compound, space group, case, method, remark, result
gallium arsenide, "F-43m, #216", "O_As at the Ga core of the 30° Shockley partial dislocation, Burgers vector 1/6⟨112⟩, line along ⟨110⟩, glide plane (111), core structure: glide set, with its core atoms paired along the line, one defect per 16.0 Å of line", HSE06 on r2SCAN geometries, not checked against measurements, most stable charge state at the dislocation core with the Fermi level at mid-gap 1 e; most stable charge state in the bulk with the Fermi level at mid-gap 1 e; bulk defect level (+1/-1) above E_v 0.96 eV
K atom dissolved interstitially in amorphous Al3O3N, -, midgap Fermi level, r2SCAN+rVV10 on r2SCAN geometries, not checked against measurements; a learned potential made the glass, thermodynamically stable charge state 1 e
Na atom dissolved interstitially in amorphous InGaZnO4, -, midgap Fermi level, PBEsol on r2SCAN geometries, not checked against measurements; a learned potential made the glass, thermodynamically stable charge state 1 e
excess Li atom dissolved in OSG (SiCOH) with 1 methyl : 3 Si, -, midgap Fermi level, r2SCAN+rVV10 on r2SCAN geometries, not checked against measurements; the glass is a bond-switching model, thermodynamically stable charge state 1 e
an extra Na atom in amorphous SrTiO3, -, Fermi level at mid-gap, PBEsol on r2SCAN geometries, not checked against measurements; a learned potential made the glass, thermodynamically stable charge state 1 e
interstitial In atom in hydrogenated amorphous carbon (a-C:H) containing 36 at.% H, -, midgap Fermi level, PBEsol on r2SCAN geometries, "not checked against measurements; the glass is a bond-switching model; the cell was lower at charge 0, which isn't counted", thermodynamically stable charge state 1 e
K atom dissolved interstitially in amorphous Zr2Al2O7, -, midgap Fermi level, DD-PBE0 on r2SCAN geometries, not checked against measurements; a learned potential made the glass, thermodynamically stable charge state 1 e
Cu atom dissolved interstitially in amorphous InGaZnO4, -, midgap Fermi level, r²SCAN, not checked against measurements; a learned potential made the glass, thermodynamically stable charge state 2 e
silicon, "Fd-3m, #227", "interstitial Fe at the perfect screw dislocation, Burgers vector 1/2⟨110⟩, line along ⟨110⟩, core structure: glide set, reconstructed with a double period, one defect per 15.4 Å of line", HSE06 on r2SCAN geometries, not checked against measurements, most stable charge state at the dislocation core with the Fermi level at mid-gap 0.00 e; most stable charge state in the bulk with the Fermi level at mid-gap 1 e; core-site defect level (+1/0) above bulk E_v 0.44 eV; bulk defect level (+1/0) above E_v 0.75 eV
Ga atom dissolved interstitially in amorphous Si2N2O, -, midgap Fermi level, HSE06 on r2SCAN geometries, not checked against measurements; a learned potential made the glass; the guest binds to a flaw of the glass in some cells, thermodynamically stable charge state 1 e
Ru atom dissolved interstitially in amorphous Al2SiO5, -, midgap Fermi level, HSE06 on r2SCAN geometries, not checked against measurements; a learned potential made the glass; a higher charge may be more stable, thermodynamically stable charge state 1 e